- SrAuP (space group P63/mmc), Cd substituting for Au, 1 in 8: LDA (remark: doubtful: it includes the strain energy of another functional's geometry) ΔE_sub 1.15 eV
- Ti2Si3 (space group P63/mmc), W_Ti center, 1 in 16: HSE06 (remark: doubtful: it includes the strain energy of another functional's geometry) ΔE_sub 1.47 eV
- Fe2Rh6B (space group Fm-3m), Al substituting for B, 1 in 4: r²SCAN ΔE_sub 3.55 eV
- VW2CN2 (space group P-6m2), Mo substituting for W, 1 in 8: HSE06 ΔE_sub -0.18 eV
- L12 ZrAl3 (space group Pm-3m), Ta substituting for Zr, 1 in 8: LDA (remark: doubtful) ΔE_sub 1.40 eV
- In5Ga3TeSe7 (space group P3m1), Hg substituting for In (site 5 of 5), 1 in 15: r2SCAN+rVV10 ΔE_sub 1.48 eV
- HfNb2Mo (space group P4/mmm), V substituting for Nb, 1 in 16: r2SCAN+rVV10 ΔE_sub 0.26 eV
- HfZr7N8 (space group C2/m), C substituting for N (site 4 of 4), 1 in 24: PBEsol ΔE_sub 1.53 eV
- Al2SiO5 (space group Pnnm), Hg_Al center (5-fold site), 1 in 8: LDA (remark: doubtful: it includes the strain energy of another functional's geometry) ΔE_sub 9.90 eV
- In4BiTe2 (space group I41/amd), Pb substituting for Bi, 1 in 4: r2SCAN+SOC (remark: doubtful: it includes the strain energy of another functional's geometry) ΔE_sub 0.12 eV
- L12 TiPd3 (space group Pm-3m), Pt_Ti center, 1 in 8: r²SCAN ΔE_sub 2.14 eV
- ScRuAl5 (space group P4/mmm), Au substituting for Ru, 1 in 4: r²SCAN (remark: doubtful) ΔE_sub 0.84 eV
- MgPd4Sn2 (space group R-3m), Cu_Pd center (5-fold site), 1 in 16: HSE06 (remark: doubtful: it includes the strain energy of another functional's geometry) ΔE_sub 1.12 eV
- GaAlAsSb (space group Cm), Zn substituting for Ga (site 1 of 3), 1 in 9: r2SCAN+D3(BJ) (remark: doubtful) ΔE_sub 0.50 eV
- RhNiP (space group P4/nmm), Au_Ni center, 1 in 8: HSE06 ΔE_sub 3.19 eV
- YAu3 (space group Pmmn), Zn substituting for Au (site 1 of 2), 1 in 24: r2SCAN+SOC (remark: doubtful: it includes the strain energy of another functional's geometry) ΔE_sub 0.32 eV